{"compound": "O adlayer on a monolayer Tc film on Ir(111) under an imposed strain of +4%", "method": "HSE06 (free layers: 3, k points: 12, layers: 6)", "O adsorption energy at 1/4 ML [eV]": -4.14, "O adsorption energy from 1/4 to 1/2 ML [eV]": -3.59, "change in work function at 1/4 ML [eV]": 0.06}
{"compound": "-1.4%-strained platinum (111) surface with adsorbed O atoms", "method": "the mean of r2SCAN and BEEF-vdW", "O adsorption energy at 1/4 ML [eV]": -0.92, "energy of swapping the top two layers under oxygen [eV/atom]": 0.00}